{"compound": "initially bare Si(111), with adatoms and rest atoms (2×2), after adsorbing 5.2 I per nm²", "system": "reaction HI(g) → I(surface) + 1/2 H2(g), 1.53 nm² cell", "method": "HSE06//r²SCAN+rVV10", "remark": "r2SCAN+rVV10 missed its lab check on metals; a rebuilt layer, which a real surface needn't reach", "mean reaction energy (from zero up to this coverage) [eV]": -1.68}
{"compound": "initially bare rutile TiO2(110), after replacing 3.5 O per nm² by S", "system": "reaction O(surface) + 1/2 S2(g) → S(surface) + 1/2 O2(g), 1.15 nm² cell", "method": "r²SCAN+rVV10", "remark": "not checked against measurements; sensitive to the slab's thickness", "mean reaction energy (from zero up to this coverage) [eV]": 2.27}
{"compound": "S-covered Rh(100) at a coverage of 0.9 S atoms/nm², starting from the clean surface", "system": "reaction 1/2 S2(g) → S(surface), 1.15 nm² cell", "method": "r²SCAN+rVV10", "remark": "this method missed its lab check; its electronic state is in doubt", "mean reaction energy (from zero up to this coverage) [eV]": -3.97}
{"compound": "(2×1)-reconstructed Ge(100) with OH/H-capped dimers (one of each per dimer, every OH on the same side of the row) after OH→Cl exchange of 1.6 per nm²", "system": "reaction OH(surface) + HCl(g) → Cl(surface) + H2O(g), 1.28 nm² cell", "method": "HSE06//r²SCAN+rVV10", "remark": "r2SCAN+rVV10 missed its lab check on metals", "mean reaction energy (from zero up to this coverage) [eV]": -0.62, "mean reaction energy (from 0.8 per nm² up to this coverage) [eV]": -0.62}
{"compound": "4H-SiC(11-20), clean before adsorbing 3.7 S nm⁻²", "system": "reaction H2S(g) → S(surface) + H2(g), 1.07 nm² cell", "method": "RPBE//r²SCAN+rVV10", "remark": "r2SCAN+rVV10 missed its lab check on metals", "mean reaction energy (from zero up to this coverage) [eV]": -1.19}
{"compound": "F-covered Ir(100) at a coverage of 0.9 F atoms/nm², starting from the clean surface", "system": "reaction HF(g) → F(surface) + 1/2 H2(g), 1.18 nm² cell", "method": "r²SCAN+rVV10", "remark": "this method missed its lab check", "mean reaction energy (from zero up to this coverage) [eV]": -0.16}
{"compound": "O-covered Pd(111) at a coverage of 7.6 O atoms/nm², starting from the clean surface", "system": "reaction H2O(g) → O(surface) + H2(g), 0.79 nm² cell", "method": "RPBE//r²SCAN+rVV10", "remark": "r2SCAN+rVV10 missed its lab check; a rebuilt layer, which a real surface needn't reach; its electronic state is in doubt; r2SCAN+rVV10's magnetism here may be an artefact", "mean reaction energy (from zero up to this coverage) [eV]": 1.82}
{"compound": "HF-modified α-MoO3(010) (10.8 molecules/nm² adsorbed on the bare surface)", "system": "reaction HF(g) → HF(surface, split or whole), 1.29 nm² cell", "method": "rev-vdW-DF2//r²SCAN+rVV10", "remark": "not checked against measurements; a rebuilt layer, which a real surface needn't reach; the slab may be too thin", "mean reaction energy (from zero up to this coverage) [eV]": -0.49, "mean reaction energy (from 7.0 per nm² up to this coverage) [eV]": -0.47}